At the r2SCAN+rVV10 level, an N atom (bonded to 3 H, and to Al of the surface) of intact adsorbed NH3 on bare, unpassivated amorphous Al2O3 (coverage 0.90 per nm²) (remark: one small patch, and a learned potential made the glass) shows a shortest bond length N-H of 1.01 Å, a longest bond length N-H of 1.02 Å, a bond length N-Al (to the surface) of 2.00 Å and a height above the adsorbate-free surface's top heavy atom of 1.5 Å. According to r2SCAN+rVV10, an N atom (bonded to 2 H and C, and to Ga of the surface) of intact adsorbed aniline on bare In0.5Ga0.5As(110) (coverage 0.69 per nm²) (remark: the alloy is an ordered stand-in) has a shortest bond length N-H of 1.02 Å, a longest bond length N-H of 1.03 Å, a bond length N-C of 1.43 Å, a bond length N-Ga (to the surface) of 2.21 Å and a height above the adsorbate-free surface's top heavy atom of 1.1 Å. At the r2SCAN+rVV10 level, an N atom (bonded to 3 H, and to Zn of the surface; donating 2 H bonds to O) of intact adsorbed NH3 on ZnO(0001) (wurtzite, hydroxylated, 5.6 bridging OH/nm²) (coverage 0.92 per nm²) (remark: the slab has an unscreened polarization field; a bond of the surface opens) shows a shortest bond length N-H of 1.01 Å, a longest bond length N-H of 1.04 Å, a bond length N-Zn (to the surface) of 2.03 Å, a shortest hydrogen-bond length from H to its acceptor (donated to O) of 1.84 Å and a height above the adsorbate-free surface's top heavy atom of 0.8 Å.